PBE0-D3(BJ) on r2SCAN+rVV10 geometries predicts that one H2O molecule in InGaZnO4 in the amorphous state (guest in the most stable position of one cell, its centre 2.07 Å from the nearest atom of the empty glass, nearest guest–host pair H–O at 1.62 Å) (remark: not checked against measurements; a learned potential made the glass; for the intact gas, which may also react with the glass) has a solution energy (relative to the free gas, negative if bound) of -0.82 eV.